Al_Si at the Ti$_{3}$SiC$_{2}$(0001)/4H-SiC(0001) interface, 3.05×10¹⁴ cm⁻² | HSE (remark: the reference site may not be converged; a lone dopant may differ; an idealized interface; the same calculation in r2SCAN failed its lab check on Si and Ge) | segregation energy (from the interior of 4H-SiC) -1.13 eV | segregation energy (from the interior of Ti3SiC2) 0.29 eV | partition energy (inside Ti3SiC2 less inside 4H-SiC) -1.42 eV
W_Ti at the TiC(111)/4H-SiC(000-1) interface, 3.05×10¹⁴ cm⁻² | r²SCAN (remark: an idealized interface; this method failed its lab check on Si and Ge) | segregation energy (from the interior of TiC) 0.27 eV | shift of the electron barrier (doped less clean) 0.12 eV
Ga in place of Ge at the interface of PdGe(001) on Ge(111), 1.2×10¹⁴ per cm² | HSE (remark: an idealized interface; the same calculation in r2SCAN failed its lab check) | segregation energy (from the interior of Ge) -0.98 eV | segregation energy (from the interior of PdGe) -0.15 eV | partition energy (inside PdGe less inside Ge) -0.84 eV
Pd(001) contact on GaN(0001) with Ga replaced by Ge at the interface, 1.42×10¹⁴ cm⁻² | HSE (remark: the reference site may not be converged; a lone dopant may differ; an idealized interface; the same calculation in r2SCAN failed its lab check on Si and Ge) | segregation energy (from the interior of GaN) -1.73 eV
As in place of Ge or Si at the interface of SiO2 on Si0.5Ge0.5(001), 1.62×10¹⁴ per cm² | r²SCAN (remark: an idealized interface; this method failed its lab check) | segregation energy (from the interior of Si0.5Ge0.5) -0.05 eV
Te impurity on a mixed (Ge,Si) site at the interface between NiSi$_{0.5}$Ge$_{0.5}$(010) and Si$_{0.5}$Ge$_{0.5}$(001), 1.62×10¹⁴ cm⁻² | HSE (remark: a nearly equal site gives another shift; a lone dopant may differ; an idealized interface; the same calculation in r2SCAN failed its lab check) | segregation energy (from the interior of NiSi0.5Ge0.5) -0.56 eV | partition energy (inside NiSi0.5Ge0.5 less inside Si0.5Ge0.5) -0.63 eV | shift of the electron barrier (doped less clean) -0.38 eV
copper in an interstitial site at the Si(001)/SiO$_{2}$ interface, abrupt-interface model, 1.69×10¹⁴ cm⁻² | HSE (remark: a nearly equal site gives another shift; an idealized interface; this method failed its lab check) | segregation energy (from the interior of Si) 0.13 eV
B_Si at the TiC(111)/4H-SiC(000-1) interface, 3.05×10¹⁴ cm⁻² | r²SCAN (remark: the reference site may not be converged; a lone dopant may differ; an idealized interface; this method failed its lab check on Si and Ge) | segregation energy (from the interior of 4H-SiC) -1.61 eV
substitutional Zn on Ge or Si sites at the Si$_{0.5}$Ge$_{0.5}$/Si(110) interface, 1.19×10¹⁴ cm⁻² | r²SCAN (remark: the alloy is an ordered stand-in) | segregation energy (from the interior of Si) -0.43 eV | segregation energy (from the interior of Si0.5Ge0.5) 0.04 eV | partition energy (inside Si0.5Ge0.5 less inside Si) -0.48 eV
NiSi$_{2}$(111) contact to Si(111) in the type-A epitaxial orientation, with germanium substituted for silicon at the interface, 1.95×10¹⁴ cm⁻² | r²SCAN (remark: an idealized interface; this method failed its lab check) | segregation energy (from the interior of Si) -0.01 eV | segregation energy (from the interior of NiSi2) -0.48 eV | partition energy (inside NiSi2 less inside Si) 0.47 eV | shift of the electron barrier (doped less clean) -0.01 eV
In$_{0.5}$Ga$_{0.5}$As/InP(001) heterojunction with an interfacial H interstitial, 1.43×10¹⁴ cm⁻² | r²SCAN | segregation energy (from the interior of InP) -0.02 eV | segregation energy (from the interior of In0.5Ga0.5As) 0.04 eV | partition energy (inside In0.5Ga0.5As less inside InP) -0.06 eV
Sb_Si at the abrupt SiO$_{2}$/Si(111) interface, 1.95×10¹⁴ cm⁻² | r²SCAN (remark: a nearly equal site gives another shift; an idealized interface; this method failed its lab check) | segregation energy (from the interior of Si) -0.04 eV
Bi incorporated on the As sublattice at the In$_{0.25}$Ga$_{0.75}$As-on-GaAs(001) interface, 0.78×10¹⁴ cm⁻² | r²SCAN | segregation energy (from the interior of GaAs) -0.01 eV | segregation energy (from the interior of In0.25Ga0.75As) -0.03 eV | shift of the band offsets (In0.25Ga0.75As less GaAs) 0.00 eV
Ag(110)/GaAs(110) interface with S on the As site, 2.2×10¹⁴ cm⁻² | r²SCAN (remark: the reference site may not be converged; a lone dopant may differ; an idealized interface; this method failed its lab check on Si and Ge) | segregation energy (from the interior of GaAs) -1.15 eV
B in place of Al or Ga at the interface of AlN on GaN(0001), 2.85×10¹⁴ per cm² | r²SCAN | segregation energy (from the interior of GaN) 0.00 eV | segregation energy (from the interior of AlN) -0.14 eV | partition energy (inside AlN less inside GaN) 0.14 eV
substitutional Al on the Si site at the 4H-SiC(0001)/SiO$_{2}$ interface, 1.74×10¹⁴ cm⁻² | HSE (remark: an idealized interface; this method failed its lab check) | segregation energy (from the interior of 4H-SiC) -0.49 eV